## orthorhombic AgPd3O3 (No. 25)
DFT-r2SCAN results
magnetic moment: 0.0 μB/atom